Simulation summary

When the ligand transfer F* + Al(CH3)3 → CH3* + AlF(CH3)2, which hands CH3 to a top Al atom (originally bonded to 2 O and 2 F; already with 1 CH3 in place of as many F) on fluorinated α-Al2O3(0001), with 10.2 F per nm² (1.37 nm² cell) is calculated with RPBE//r²SCAN+rVV10 (remark: not checked against measurements; the starting surface has a lower form), the energy of the most strongly bound state found relative to the separated reactants is -1.28 eV.